First-principles data

## orthorhombic ZrMoSi$_{4}$C$_{6}$ (Pmm2, #25), Hf$_{Zr}$, site fraction 1/4
PET-OMAD-S (machine-learned potential) results
energy of substitution: -0.11 eV